[DFT-HSE06] rhombohedral InAl4AsSb4 in No. 160: computed width of the largest electronic gap close to E_F = 0.570 eV, computed energy gap between occupied and unoccupied states = 0.570 eV